Calculated properties

Calculations on Li2TiO3 in C2/c (-1.6% biaxial strain in the (001) plane) with rigid-ion Morse (force field) yield a mean atomic volume of 8.7 Å³ per atom.